low-density amorphous InGaZnO4 (4.75 g/cm³), In atom (with a share of the trapped electrons; neighbours O at 2.20, 2.21 and 2.22 Å; nearest metal In at 2.81 Å; 2.24 Å from the defect) at an O vacancy (charge 0; the missing O was bonded to 3 In and 1 Ga; nearest metals In at 2.0 Å, Ga at 2.0 Å, In at 2.2 Å, In at 2.5 Å and Zn at 3.5 Å) by HSE06 on r²SCAN geometries (remark: such values missed their lab check, which had only other elements; a learned potential made the glass) => ¹¹⁵In quadrupolar coupling constant C_Q -138 MHz, quadrupolar asymmetry 0.47
a-InGaZnO (In:Ga:Zn = 1:1:4), In atom (bonded to 5 O; 2.86 Å from the defect) at interstitial H (charge -1; as a hydroxyl; nearest metals Zn at 2.2 Å, Zn at 2.4 Å, Zn at 2.4 Å, Ga at 2.6 Å and In at 2.9 Å) by r2SCAN (remark: such values missed their lab check, which had only other elements; a learned potential made the glass; it may ionize in a larger cell; metals trap two of the electrons, and in HSE06 such forms are almost never as stable as charge +1) => ¹¹⁵In quadrupolar coupling constant C_Q 320 MHz, quadrupolar asymmetry 0.88
a-InGaZnO (In:Ga:Zn = 2:1:3), In atom (bonded to 6 O; 3.78 Å from the defect) at interstitial H (charge -1; as a hydroxyl; nearest metals In at 2.5 Å, Zn at 2.7 Å, In at 2.8 Å, In at 2.8 Å and In at 3.1 Å) by LAK on r²SCAN geometries (remark: such values missed their lab check, which had only other elements; a learned potential made the glass; it may ionize in a larger cell; metals trap two of the electrons, and in HSE06 such forms are almost never as stable as charge +1; includes a lasting rearrangement of the glass) => ¹¹⁵In quadrupolar coupling constant C_Q -173 MHz
a-InGaZnO (In:Ga:Zn = 4:1:1), In atom (bonded to 5 O; 2.60 Å from the defect) at an O vacancy holding two H (charge +2; as one H on metal and a hydroxyl; the missing O was bonded to 3 In and 1 Zn; nearest metals Zn at 1.9 Å, In at 2.1 Å, In at 2.2 Å, In at 2.4 Å and In at 3.6 Å) by LAK on r²SCAN geometries (remark: such values missed their lab check, which had only other elements; a learned potential made the glass) => ¹¹⁵In quadrupolar coupling constant C_Q -204 MHz
amorphous InZnO_x (In/Zn = 1/2), In atom (bonded to 6 O; 3.80 Å from the defect) at an O vacancy (charge +2; the missing O was bonded to 4 In; nearest metals In at 2.1 Å, In at 2.2 Å, In at 2.4 Å, In at 2.8 Å and Zn at 3.0 Å) by HSE06 on r²SCAN geometries (remark: such values missed their lab check, which had only other elements; a learned potential made the glass; includes a lasting rearrangement of the glass) => ¹¹⁵In quadrupolar coupling constant C_Q 246 MHz
a-InGaZnO (In:Ga:Zn = 5:1:3), In atom (bonded to 5 O; 2.87 Å from the defect) at an O vacancy (charge +2; the missing O was bonded to 3 In and 1 Zn; nearest metals Zn at 2.1 Å, In at 2.5 Å, In at 2.8 Å, In at 2.9 Å and Zn at 3.2 Å) by r2SCAN (remark: such values missed their lab check, which had only other elements; a learned potential made the glass; includes a lasting rearrangement of the glass) => ¹¹⁵In quadrupolar coupling constant C_Q -113 MHz, quadrupolar asymmetry 0.42
a-InGaZnO (In:Ga:Zn = 5:1:6), In atom (bonded to 6 O; to 5 O without the defect; 3.69 Å from the defect) at an O vacancy holding one H (charge -1; as H on metal; the missing O was bonded to 1 In, 1 Ga and 1 Zn; nearest metals In at 1.7 Å, In at 2.0 Å, In at 2.3 Å, Zn at 2.3 Å and Zn at 3.7 Å) by HSE06 on r²SCAN geometries (remark: such values missed their lab check, which had only other elements; a learned potential made the glass; the structure isn't a minimum in HSE06; metals trap two of the electrons, and in HSE06 such forms are almost never as stable as charge +1) => ¹¹⁵In quadrupolar coupling constant C_Q -150 MHz
amorphous In-Ga-Zn oxide (In:Ga:Zn = 2:1:1), In atom (bonded to 5 O; 2.75 Å from the defect) at interstitial H (charge -1; as a hydroxyl; nearest metals Ga at 2.4 Å, In at 2.7 Å, In at 2.7 Å, In at 2.8 Å and In at 2.8 Å) by HSE06 on r²SCAN geometries (remark: such values missed their lab check, which had only other elements; a learned potential made the glass; metals trap two of the electrons, and in HSE06 such forms are almost never as stable as charge +1; the sign means little, as η is near 1) => ¹¹⁵In quadrupolar coupling constant C_Q 265 MHz